First-principles data

monoclinic ZrO2, (Sr_Zr + Si_Zr) complex, charge -1, spin 1/2, about C1 symmetry, nucleus: Zr with 7 O at 2.03 to 2.24 Å, 2.21 Å from the atom with the most spin
functional: DD-PBE0 on HSE06 geometries
remark: this charge is never the stable one; the isotropic part is numerically unsure by about 3 MHz; the isotropic part lacks core polarization
isotropic ⁹¹Zr hyperfine coupling a: 7.08 MHz